{"formula": "Nb7Co6 mu phase", "xc": "RPBE", "mean density of states in a window of roughly ±0.4 eV centred on E_F [states/eV per atom]": 1.161}
{"formula": "ZrMoN2 (zirconium molybdenum nitride)", "sg": "P-6", "xc": "DFT-PBEsol", "remark": "doubtful", "mean density of states in a window of roughly ±0.4 eV centred on E_F [states/eV per atom]": 0.204}